Computed values

- monoclinic BaSrHf3Se8 (barium strontium hafnium selenide) (space group Cm): HLE17 direction-averaged hole mass mh (harmonic mean) 1.777 m_0
- MgCdSSe (space group P63mc): SCAN direction-averaged hole mass mh (harmonic mean) 0.418 m_0